Mn7AuN2 (P4/mmm), (001) surface, slab: large / DFT (r2SCAN) / adsorption energy of H by r2SCAN -0.20 eV / adsorption energy of N by r2SCAN -1.17 eV / adsorption energy of H less that of N by r2SCAN 0.97 eV